{"formula": "cubic Y₂O₃", "case": "N substitutional on O neighboring an Y monovacancy (N_O–V_Y), charge +1, spin 1/2, on the Y site with 6 O at a mean 2.28 Å, about C1 symmetry, nucleus: Y with 6 O at 2.22 to 2.44 Å and 1 N at 2.94 Å, 2.94 Å from the atom with the most spin", "xc": "hybrid DFT (HSE06)", "remark": "the isotropic part lacks core polarization", "⁸⁹Y HFC principal value (smallest in magnitude) [MHz]": 0.95, "intermediate-magnitude principal component of A(⁸⁹Y) [MHz]": 1.74, "⁸⁹Y HFC principal value (largest in magnitude) [MHz]": 2.10}